Computed values

r²SCAN gives neutral Pd on the Ga site in tetragonal MgPdGa [I4mm] (27 atoms per supercell) a density of states within about 0.4 eV of the Fermi level of 0.317 states/eV per atom.
r²SCAN predicts that Ag substituting for Zn (site 1 of 4) in trigonal Ti3NbZn8 [P3m1] (sublattice concentration 1/24) has a density of states within about 0.4 eV of the Fermi level of 0.547 states/eV per atom, a spin polarisation near the Fermi level of -18.74 %, a net spin moment of the cell of 12.89 μB and a largest spin moment on one atom of 1.282 μB.
HSE06 gives neutral H in an interstitial position in tetragonal Au2AgCuIn2 [P-4m2] (24 atoms per supercell) a density of states within about 0.4 eV of the Fermi level of 0.313 states/eV per atom.
r²SCAN gives hexagonal MoRu3 [P6_3/mmc] a density of states within about 0.4 eV of the Fermi level of 0.948 states/eV per atom, a shear modulus (Hill average) of 172.8 GPa, a Young's modulus (Hill average) of 439.3 GPa, an elastic constant C11 of 532.6 GPa, an elastic constant C12 of 215.2 GPa and an elastic constant C13 of 193.9 GPa.